Calculated properties

When AgAuPt2 [P2/m, #10] (+1% biaxial strain in the (001) plane) is calculated with GGA-PBEsol, the min. optical phonon freq. at Γ (imag. as negative) is 74.30 cm-1. When Mn7S3Te4 [Imm2, #44] (on the lattice of Zn7S3Te4) is calculated with GGA-PBEsol, the min. optical phonon freq. at Γ (imag. as negative) is 25.30 cm-1. We ran Stillinger-Weber (force field) on HgS3TeZn3 [Pmm2, #25] and found that its min. optical phonon freq. at Γ (imag. as negative) is 48.34 cm-1. When CuHfInNi [F-43m, #216] (-3% biaxial strain in the (001) plane) is calculated with r²SCAN, the min. optical phonon freq. at Γ (imag. as negative) is 133.8 cm-1. We ran r²SCAN on MgS3Te2Zn4 [Imm2, #44] (on the lattice of CdZn4S3Te2) and found that its min. optical phonon freq. at Γ (imag. as negative) is 42.96 cm-1. When AlO3Sc [R-3c, #167] is calculated with MACE-MPA-0 (machine-learned potential), the min. optical phonon freq. at Γ (imag. as negative) is -224.8 cm-1. When Cu2GaInSe4 [I-42m, #121] is calculated with MACE-MPA-0+D3(BJ) (machine-learned potential), the min. optical phonon freq. at Γ (imag. as negative) is 50.35 cm-1. When Al4As4Ga2NP [Cm, #8] (+4.5% shear strain between [001] and [010]) is calculated with GFN1-xTB (tight binding), the min. optical phonon freq. at Γ (imag. as negative) is 53.22 cm-1. We ran r²SCAN on MgHgO2 [R-3m] (at 4 GPa) and found that its min. optical phonon freq. at Γ (imag. as negative) is 127.9 cm-1. We ran r²SCAN on Mg3SnTe4 [R-3m, #166] and found that its min. optical phonon freq. at Γ (imag. as negative) is 47.74 cm-1. When CuIrNi [I4mm, #107] is calculated with HISS, the min. optical phonon freq. at Γ (imag. as negative) is 133.2 cm-1. We ran GGA-PBEsol on AsIn3PSb [C222, #21] and found that its min. optical phonon freq. at Γ (imag. as negative) is 41.44 cm-1, its average lattice thermal conductivity at 300 K is 9.330 W/m-K and its κl,avg (300 K, no isotope scattering) is 9.350 W/m-K.